Rh₂VSn in I4/mmm
functional: r²SCAN+rVV10
cohesive energy: 5.52 eV per atom

EuRu4Sb12 in Im-3
functional: r²SCAN
cohesive energy: 3.77 eV per atom

rutile-type nickel fluoride
functional: r²SCAN
cohesive energy: 4.37 eV per atom
lab value: cohesive energy = 4.26 eV per atom (heats of formation)

KV2O4(IO3)3 in Ima2
functional: r²SCAN+rVV10
cohesive energy: 4.06 eV per atom

half-Heusler HfCoSb
functional: r²SCAN
cohesive energy: 5.24 eV per atom

B2 zirconium cobalt in Pm3̄m
functional: r²SCAN
cohesive energy: 5.51 eV per atom

L12 Fe₃Pt
functional: r²SCAN+rVV10
cohesive energy: 5.37 eV per atom

aluminum nitride (AlN)
functional: r²SCAN
cohesive energy: 5.83 eV per atom
lab value: cohesive energy = 1113 kJ/mol (heats of formation)

Mn₃B₄ in Immm
functional: r²SCAN
cohesive energy: 5.31 eV per atom

magnesium tetraboride (MgB₄) in Pnma
functional: r²SCAN
cohesive energy: 5.45 eV per atom

ytterbium(II) chloride (YbCl₂) in Pbca
functional: r²SCAN
cohesive energy: 4.14 eV per atom

orthorhombic lithium borohydride, with r2SCAN cell and atomic positions
functional: AFQMC
cohesive energy: 3.22 eV per atom

Heusler Ni₂NbGa
functional: r²SCAN+rVV10
cohesive energy: 5.27 eV per atom

gray As in R-3m
functional: r²SCAN
remark: it relaxed far from the starting structure
cohesive energy: 2.86 eV per atom
lab value: cohesive energy = 285.3 kJ/mol (0 K)

aluminum arsenide (AlAs), with r2SCAN cell and atomic positions
functional: AFQMC
cohesive energy: 3.90 eV per atom
lab value: cohesive energy = 178 kcal/mol

Tl₂TeI₆ in P2₁/c
functional: r²SCAN+rVV10
cohesive energy: 2.20 eV per atom